Computed values

- AlB2-type titanium diboride (P6/mmm), In dopant on a Ti site (In_Ti), 1 in 8: rMS-RPBEl density of states within about 0.4 eV of the Fermi level 0.154 states/eV per atom
- trigonal TaW₂N₃ (P3m1), neutral W vacancy (V_W) (site 3 of 4), 48-atom cell: HSE06 density of states within about 0.4 eV of the Fermi level 0.353 states/eV per atom
- monoclinic Ba₂InTe₄ (P2₁/m), La dopant on a Ba site (La_Ba) (11-fold site), 1 in 8: PBEsol (remark: doubtful) density of states within about 0.4 eV of the Fermi level 0.131 states/eV per atom
- tetragonal Zr₅AgIn₄ (P4/mmm), Cd dopant on an In site (Cd_In) (site 1 of 2), 1 in 16: r2SCAN density of states within about 0.4 eV of the Fermi level 0.643 states/eV per atom
- trigonal NiHf (P31m): WC density of states within about 0.4 eV of the Fermi level 0.910 states/eV per atom
- tetragonal Ba₄Ca₅ (I4/mmm), neutral interstitial Ca (Caᵢ), 27-atom cell: HSE06 density of states within about 0.4 eV of the Fermi level 1.215 states/eV per atom
- tetragonal Ag₆SnSb (P4/mmm): PBEsol density of states within about 0.4 eV of the Fermi level 0.281 states/eV per atom
- orthorhombic molybdenum diphosphide (MoP₂) (Cmc2₁), Pd dopant on a Mo site (Pd_Mo), 1 in 12: r2SCAN-L density of states within about 0.4 eV of the Fermi level 0.237 states/eV per atom
- Sr3Ca5 (R-3m): r2SCAN-L density of states within about 0.4 eV of the Fermi level 1.185 states/eV per atom
- tetragonal Mg₂Rh₄SnGe (P4/mmm), neutral Mg antisite on the Sn site (Mg_Sn), 32-atom cell: BEEF-vdW density of states within about 0.4 eV of the Fermi level 0.305 states/eV per atom
- hexagonal YPd₂Al (P6₃/mmc), Ni dopant on an Al site (Ni_Al), 1 in 8: r2SCAN+rVV10 density of states within about 0.4 eV of the Fermi level 0.517 states/eV per atom
- Fe3Al (Fm-3m), Mo substituting for Al, 1 in 8: LDA (remark: doubtful) density of states within about 0.4 eV of the Fermi level 1.110 states/eV per atom, spin polarisation near the Fermi level -16.51 %, net spin moment of the cell 44.41 μB, largest spin moment on one atom 2.435 μB
- tetragonal Ba₃PbCu₄Te₈ (I4mm): OFR2 density of states within about 0.4 eV of the Fermi level 0.288 states/eV per atom
- tetragonal Ca₂NiAgC (P4/mmm), B dopant on a C site (B_C), 1 in 6: r2SCAN density of states within about 0.4 eV of the Fermi level 0.361 states/eV per atom
- hexagonal ZrNi₃Ge₂ (P6₃/mmc), Ti dopant on a Zr site (Ti_Zr), 1 in 6: PBEsol density of states within about 0.4 eV of the Fermi level 0.664 states/eV per atom
- tetragonal HfNi₆Sn (P4/mmm): HSE06 (remark: doubtful: the average over energy may be far from the value at the Fermi level itself, and can even change the other way) density of states within about 0.4 eV of the Fermi level 0.228 states/eV per atom
- hexagonal CrNi₇ (P6̄m2), Au dopant on a Ni site (Au_Ni) (site 3 of 3), 1 in 21: HSE06 (remark: doubtful: the cell isn't fully relaxed) density of states within about 0.4 eV of the Fermi level 0.292 states/eV per atom, spin polarisation near the Fermi level -2.61 %, net spin moment of the cell 30.26 μB, largest spin moment on one atom 3.627 μB
- orthorhombic CaPtSb (Pnma), As dopant on a Sb site (As_Sb), 12.5% As: HSE06 density of states within about 0.4 eV of the Fermi level 0.320 states/eV per atom
- orthorhombic Ti₄N (Cmmm): r2SCAN+D3(BJ)-ATM density of states within about 0.4 eV of the Fermi level 0.744 states/eV per atom
- tetragonal BaPdN (P4₂/mmc): r2SCAN-L density of states within about 0.4 eV of the Fermi level 0.448 states/eV per atom
- A15 V3Sn (Pm-3n), Ti substituting for Sn, 12.5% Ti: LDA density of states within about 0.4 eV of the Fermi level 1.272 states/eV per atom
- B2 PdAl (Pm3̄m), Sn dopant on a Pd site (Sn_Pd), 1 in 16: HISS density of states within about 0.4 eV of the Fermi level 0.221 states/eV per atom
- monoclinic Mn₂Al₃Si₂ (Cm), neutral interstitial Si (Siᵢ), 35-atom cell: MGGAC (remark: doubtful: a label or description may not fit the structure that was computed) density of states within about 0.4 eV of the Fermi level 0.231 states/eV per atom, net spin moment of the cell 0.013 μB, largest spin moment on one atom 0.068 μB
- CrHfAs2 (P-3m1), Mo substituting for Hf, 1 in 8: PBEsol density of states within about 0.4 eV of the Fermi level 0.488 states/eV per atom, net spin moment of the cell 0.000 μB, largest spin moment on one atom 2.540 μB